Q: What does r2SCAN+SOC give for Si substituting for Al in CoAl2 [P4/mmm] (1 in 16) (remark: doubtful: it includes the strain energy of another functional's geometry)?
A: The substitution energy is 0.25 eV.